ordered BeSn0.5Ge0.5PAs (C2); PET-MAD-S 1.6 (machine-learned potential); aggregate shear-wave velocity V_S 3.367 km s⁻¹; Θ_D (elastic) 409.4 K
BaSr2Pb3S6 (C2/m); DFT-PBEsol; aggregate shear-wave velocity V_S 2.271 km s⁻¹; Θ_D (elastic) 250.4 K
FeRuGa6 (Pmn21); PET-OMat-S+D3(BJ) (machine-learned potential); aggregate shear-wave velocity V_S 2.952 km s⁻¹; Θ_D (elastic) 383.1 K
GaTaO4 (Cmmm); HISS; aggregate shear-wave velocity V_S 3.839 km s⁻¹; Θ_D (elastic) 577.9 K
ordered Y3Zn1.5Hg0.5In (I4mm); PET-OMat-S (machine-learned potential); aggregate shear-wave velocity V_S 2.083 km s⁻¹; Θ_D (elastic) 237.7 K
Ga7As6P (I-4m2); DFT-PBEsol; aggregate shear-wave velocity V_S 2.938 km s⁻¹; Θ_D (elastic) 344.8 K
Mg4CuAg3Al4 (P2/m); SevenNet-0 (machine-learned potential); aggregate shear-wave velocity V_S 2.163 km s⁻¹; Θ_D (elastic) 277.2 K
ordered CsAuSe1.5S0.5 (Amm2); DFT-PBEsol; aggregate shear-wave velocity V_S 1.340 km s⁻¹; Θ_D (elastic) 142.2 K
ordered Mg0.25Zn0.75SiO3 (C2); SevenNet-0 (machine-learned potential); aggregate shear-wave velocity V_S 3.154 km s⁻¹; Θ_D (elastic) 435.1 K
IrRh2Zn (Cmmm); DFT-PBEsol; aggregate shear-wave velocity V_S 2.948 km s⁻¹; Θ_D (elastic) 411.0 K
ordered Ta0.75Nb0.25As0.25P0.75 (Cm); DFT-PBEsol; aggregate shear-wave velocity V_S 3.344 km s⁻¹; Θ_D (elastic) 440.5 K
ordered InP0.5As0.5 (P21/m); DFT-PBEsol; aggregate shear-wave velocity V_S 2.335 km s⁻¹; Θ_D (elastic) 258.1 K
Hf2TiS3 (P-62c); PET-OMAD-S (machine-learned potential); aggregate shear-wave velocity V_S 3.431 km s⁻¹; Θ_D (elastic) 448.9 K
ordered CaMgSn0.5Ge0.5 (Imma); MACE-MPA-0 (machine-learned potential); aggregate shear-wave velocity V_S 2.782 km s⁻¹; Θ_D (elastic) 311.4 K
CdHg2ZnTeS3 (Amm2); Stillinger-Weber (force field); aggregate shear-wave velocity V_S 2.075 km s⁻¹; Θ_D (elastic) 234.0 K
ordered Ca2N2Se0.5S0.5 (C2); PET-MAD-S 1.6 (machine-learned potential); aggregate shear-wave velocity V_S 3.200 km s⁻¹; Θ_D (elastic) 402.8 K
LiAgSe (Cmme); DFT-PBEsol; aggregate shear-wave velocity V_S 1.129 km s⁻¹; Θ_D (elastic) 137.9 K
RbKBaSrI6 (R3); DFT-PBEsol; aggregate shear-wave velocity V_S 0.976 km s⁻¹; Θ_D (elastic) 89.22 K
FePd2Al3 (P-3m1); MACE-MPA-0 (machine-learned potential) (remark: not the ground state); aggregate shear-wave velocity V_S 2.878 km s⁻¹; Θ_D (elastic) 403.7 K
Ba2Cd2Au4ZnAg (C222); MACE-MPA-0 (machine-learned potential); aggregate shear-wave velocity V_S 1.255 km s⁻¹; Θ_D (elastic) 142.8 K
AlGe3C3N (Pm); PET-OMat-S (machine-learned potential); aggregate shear-wave velocity V_S 5.132 km s⁻¹; Θ_D (elastic) 736.6 K
AgAlSeTe (Cc); DFT-PBEsol; aggregate shear-wave velocity V_S 1.845 km s⁻¹; Θ_D (elastic) 206.4 K
LaGaSe2 (Pmn21); DFT-HSE06; aggregate shear-wave velocity V_S 2.466 km s⁻¹; Θ_D (elastic) 278.8 K
Sr5MgSe6 (C2/m); DFT-PBEsol; aggregate shear-wave velocity V_S 2.503 km s⁻¹; Θ_D (elastic) 271.7 K
Ti10PbSi (C2/m); PET-OMAD-S (machine-learned potential); aggregate shear-wave velocity V_S 2.383 km s⁻¹; Θ_D (elastic) 313.0 K
HfTaAl2 (Cmmm); DFT-r2SCAN; aggregate shear-wave velocity V_S 2.789 km s⁻¹; Θ_D (elastic) 356.3 K
ordered LaZn0.5Cd1.5 (P-6m2); PET-OMat-S (machine-learned potential); aggregate shear-wave velocity V_S 1.672 km s⁻¹; Θ_D (elastic) 186.7 K
Ca3Pd6SnPb2 (Immm); MACE-MPA-0 (machine-learned potential); aggregate shear-wave velocity V_S 1.440 km s⁻¹; Θ_D (elastic) 177.1 K
LuAl2N3 (Imm2); HSEsol; aggregate shear-wave velocity V_S 3.381 km s⁻¹; Θ_D (elastic) 491.9 K
ordered Ga0.5Al0.5P0.75Sb0.25 (Cm); PET-OMat-S (machine-learned potential); aggregate shear-wave velocity V_S 3.274 km s⁻¹; Θ_D (elastic) 381.0 K
Pd5Co (P4/mmm); DFT-PBEsol (remark: not the ground state); aggregate shear-wave velocity V_S 2.516 km s⁻¹; Θ_D (elastic) 349.3 K
Cs2KSc3Te6 (C2/m); DFT-PBEsol; aggregate shear-wave velocity V_S 1.934 km s⁻¹; Θ_D (elastic) 198.3 K